Simulation summary

| Crystal | System | Theory | Remark | Result |
|---|---|---|---|---|
| CH3C(CH2)OH adsorbed on Al-terminated NiAl(100) | - | rev-vdW-DF2 | - | ΔE_ZPE upon adsorption -0.02 eV; net Bader charge of the adsorbate -1.55 e; ΔΦ_ads at an area of 1.0 nm² per adsorbate -0.45 eV; highest harmonic wavenumber of the adsorbate 3503 cm^-1 |
| aqueous-phase scission of the germanium–silicon bond in Ge(SiH3)3-SiH3 (a molecular model for SiGe) by the NH2O⁻ ion | 3 additional explicit water molecules, 1 M etchant, direct pathway without adduct formation | r2SCAN-D4/SMD//B3LYP-D4 | this method missed its lab check | Gibbs free energy of the reactant complex relative to the separated reactants at 25 °C 28.1 kJ mol⁻¹; free energy at 25 °C of the bond-cleaved intermediate with a new group on the centre, relative to the isolated reactants 129.3 kJ mol⁻¹; Gibbs free energy of TS2 (Ge–O bond formation with H transfer) relative to the separated reactants at 25 °C 133.9 kJ mol⁻¹; ΔG_PC relative to isolated reactants (T = 25 °C) 60.1 kJ mol⁻¹ |